Computed values

Task: estimate the r²SCAN+rVV10 result for an unsupported (010) nanosheet comprising 4 cationic layers of antipolar Pbca-Hf₀.₅Zr₀.₅O₂ (indexed on a 10.0 × 5.2 × 5.1 Å cell, Hf and Zr in alternate planes, bare) (remark: not checked against measurements).
Answer: absolute in-plane polar displacement of the cations with respect to the anions at mid-film 0.152 Å and size of the out-of-plane polar shift between the cation and anion sublattices in the middle of the film 0.007 Å

Q: What does r²SCAN+rVV10 give for a free-standing (-101) film of 8 cation layers cut from monoclinic (P21/c) HfO2 (with 3 × (O replaced by NH) on each face per 35 Å² cell) (remark: not checked against measurements)?
A: The absolute in-plane polar displacement of the cations with respect to the anions at mid-film is 0.057 Å and the size of the out-of-plane polar shift between the cation and anion sublattices in the middle of the film is 0.000 Å.

Task: estimate the r²SCAN+rVV10 result for an isolated slab with 6 metal-atom layers built from bulk P21/c ZrO₂ in the (010) orientation (at -1.5% biaxial strain, bare) (remark: not checked against measurements).
Answer: absolute in-plane polar displacement of the cations with respect to the anions at mid-film 0.027 Å and size of the out-of-plane polar shift between the cation and anion sublattices in the middle of the film 0.000 Å